Computed values

wurtzite gallium nitride, complex of a fluorine-on-nitrogen substitution and a phosphorus-on-nitrogen substitution, charge +1, spin 1/2, about C1 symmetry, nucleus: Ga with 3 N at 1.94 Å and 1 P at 2.25 Å, 3.6 Å from the atom with the most spin
functional: r2SCAN on HSE06 geometries
remark: this charge is never the stable one; the isotropic part lacks core polarization; in a test radical the isotropic part was over 25% off the all-electron value
isotropic hyperfine parameter a(⁶⁹Ga): 43.3 MHz
⁶⁹Ga anisotropic hyperfine parameter b (A∥ = a + 2b): 2.72 MHz